crystal	symmetry	functional	DOS near E_F (about ±0.4 eV) [states/eV per atom]
orthorhombic LaNiP2Rh	Cmme, no. 67	r2SCAN	0.478